DFT results

Crystal; Symmetry; Theory; Result
orthorhombic AgMnTaS4; Imma, orthorhombic; r2SCAN; "principal EFG component Vzz at the Ag site 2.35 ×10²¹ V/m²; silver electric field gradient (EFG) asymmetry parameter 0.51; principal EFG component Vzz at the Mn site 4.14 ×10²¹ V/m²; manganese electric field gradient (EFG) asymmetry parameter 0.50; modulus of the manganese nuclear quadrupole coupling e²Qq/h 33.0 MHz; highest Mn NQR frequency 9.49 MHz"
Pd3CrSe4; P-43m; r2SCAN; highest spin moment in any atom-centred sphere 0.52 μ_B
monoclinic Y2IrGa2; C2/m, monoclinic; r2SCAN; "optical absorption per unit volume of a small spherical particle in water between 400 and 700 nm 17 μm²/μm³; optical absorption per unit volume of a small spherical particle in water between 700 and 1350 nm 5.9 μm²/μm³"
tetragonal NiIrO4; I41md, tetragonal; r2SCAN+U; "bare Drude plasma energy 1.98 eV; minimum Drude plasma frequency over polarization directions 1.50 eV; lowest plasmon frequency 9.59 eV; plasmonic quality factor −ε1/ε2 at 633 nm 0.03; percentage of solar radiation absorbed by an opaque slab 51 %; daylight transmittance of a 10 nm film 46 %"